First-principles data

K2CP2 (C2/m, #12) | HLE17 (remark: doubtful) | harmonic average of the effective mass of holes over crystal directions 2.304 mₑ
Ga2AlP3 (Cm), at 1 GPa | r2SCAN | harmonic average of the effective mass of holes over crystal directions 0.334 mₑ
Mg2GaVO6 (R3, #146) | WC | harmonic average of the effective mass of holes over crystal directions 1.248 mₑ
Sr6N2BiAs (Fm-3m, #225) | r2SCAN | harmonic average of the effective mass of holes over crystal directions 0.247 mₑ
CuAgCdSiSe2Te2 (P1) | r2SCAN | harmonic average of the effective mass of holes over crystal directions 0.256 mₑ
Al2TeO6 (P-31m), -3% biaxial strain in the (11-20) plane | LDA | harmonic average of the effective mass of holes over crystal directions 0.956 mₑ
LaYO2Te (I4mm), -2.4% biaxial strain in the (001) plane, other dimensions held | r2SCAN | harmonic average of the effective mass of holes over crystal directions 0.466 mₑ | strain energy Es 16.97 meV atom⁻¹ | mean in-plane stress (negative in compression) -5.737 GPa
C10H2F2O2S2 (C2/c, #15) | vdW-DF3-opt2 | harmonic average of the effective mass of holes over crystal directions 4.720 mₑ
C26H10F4S4 (P2_1/c, #14), pressure: 0.5 GPa | rVV10 | harmonic average of the effective mass of holes over crystal directions 4.336 mₑ
GdCuF6 (R-3m, #166), at the lattice parameters of LaCuF6 | PBEsol (remark: doubtful) | harmonic average of the effective mass of holes over crystal directions 1.465 mₑ
BaSrBi4O8 (Cm) | rev-vdW-DF2 (remark: doubtful) | harmonic average of the effective mass of holes over crystal directions 2.388 mₑ
CsMg4PAs2 (P4/mmm) | r2SCAN | harmonic average of the effective mass of holes over crystal directions 1.004 mₑ | G_VRH 21.86 GPa | Hill Young's modulus EH 53.23 GPa | elastic stiffness constant C11 88.56 GPa | elastic stiffness constant C12 14.97 GPa
C12H12N2Te2 (P-1, #2), ε = +3% along [001], all other strain components zero | r2SCAN+D3(BJ) (remark: doubtful) | harmonic average of the effective mass of holes over crystal directions 1.434 mₑ
cubic perovskite PbSnO3 | PBEsol (remark: doubtful) | harmonic average of the effective mass of holes over crystal directions 1.414 mₑ
W2Mo2Se3Te5 (P3m1, #156) | rSCAN | harmonic average of the effective mass of holes over crystal directions 1.786 mₑ
Li2TlICl2 (I-42m, #121) | PBEsol | harmonic average of the effective mass of holes over crystal directions 1.104 mₑ
Cs4Rb4ZnHgBi4 (C2/m, #12), pressure: 0.5 GPa | WC (remark: doubtful) | harmonic average of the effective mass of holes over crystal directions 1.106 mₑ
Sn3PtS2Se6 (P2/m, #10) | TASK | harmonic average of the effective mass of holes over crystal directions 0.552 mₑ
PbSbAsO6 (P312, #149), at the lattice parameters of BaSbAsO6 | r2SCAN | harmonic average of the effective mass of holes over crystal directions 0.710 mₑ | G_VRH 41.21 GPa | Hill Young's modulus EH 106.6 GPa | elastic stiffness constant C11 219.3 GPa | elastic stiffness constant C12 95.55 GPa
LaBi2O4Cl (P4/mmm, #123), +0.5% equibiaxial strain in (001) | r2SCAN | harmonic average of the effective mass of holes over crystal directions 1.072 mₑ | median energy of optical transitions 6.655 eV | strain energy Es 0.488 meV atom⁻¹ | mean in-plane stress (negative in compression) 1.073 GPa
CTe2 (Pa-3, #205) | rev-vdW-DF2 (remark: doubtful: two programs disagree under rev-vdW-DF2) | harmonic average of the effective mass of holes over crystal directions 0.619 mₑ
C7H5IO2 (P2_1, #4), pressure: 1.5 GPa | r2SCAN+rVV10+SOC | harmonic average of the effective mass of holes over crystal directions 1.426 mₑ
AlGa4NP4 (P1, #1), -2.4% equibiaxial strain in (001) | PBEsol | harmonic average of the effective mass of holes over crystal directions 0.331 mₑ | strain energy Es 12.45 meV atom⁻¹ | mean in-plane stress (negative in compression) -4.688 GPa
LuGaH4F2 (I4/mmm, #139) | PBEsol (remark: doubtful) | harmonic average of the effective mass of holes over crystal directions 0.474 mₑ
NaBa2O6Cl (Fm-3m, #225) | PBEsol (remark: doubtful) | harmonic average of the effective mass of holes over crystal directions 2.017 mₑ
GeH3BrClF (Pnma, #62) | r2SCAN+rVV10 | harmonic average of the effective mass of holes over crystal directions 2.494 mₑ
Cs2Au2SeS5 (C2, #5) | r2SCAN (remark: doubtful) | harmonic average of the effective mass of holes over crystal directions 2.172 mₑ
C2N4O4S3 (C2/c, #15), pressure: 1.5 GPa | LDA | harmonic average of the effective mass of holes over crystal directions 1.869 mₑ
Te2SeSO8 (Cm, #8), -0.5% uniaxial strain parallel to [010] | TASK | harmonic average of the effective mass of holes over crystal directions 3.610 mₑ
C7H16F3NO3S (P-1, #2), pressure: 1 GPa | r2SCAN+rVV10 (remark: doubtful: the cell isn't fully relaxed) | harmonic average of the effective mass of holes over crystal directions 9.056 mₑ
SrCa2N2 (P-3m1, #164) | r2SCAN | harmonic average of the effective mass of holes over crystal directions 1.466 mₑ | G_VRH 32.61 GPa | Hill Young's modulus EH 84.73 GPa | elastic stiffness constant C11 130.3 GPa | elastic stiffness constant C12 53.66 GPa
Zn2TaN3 (C2/m, #12) | PBEsol | harmonic average of the effective mass of holes over crystal directions 0.515 mₑ